{"formula": "MgCdZn2S4(11-20) surface", "sg": "No. 160", "case": "5.9 Å film", "xc": "DFT (PBEsol)", "average nearest-neighbour interatomic distance [Å]": 2.314, "separation of the film's two opposite outermost atomic planes [Å]": 4.450, "separation of the closest pair of atoms [Å]": 2.239}
{"formula": "InAl2P3(100) surface", "sg": "No. 36", "case": "17.9 Å film", "xc": "DFT (r2SCAN)", "theoretical band gap [eV]": 2.02}